First-principles data

HSE06 gives Co at the Cd position (CoCd) in ordered Mg0.75Cd0.25Te (No. 215) (an ordered alloy) a distance from the Co atom to its nearest neighbour, Te (charge 0) of 2.67 Å, a displacement of the Co atom from the lattice site (charge 0) of 0.01 Å, a distance from the Co atom to its nearest neighbour, Te (charge -1) of 2.64 Å and a displacement of the Co atom from the lattice site (charge -1) of 0.11 Å.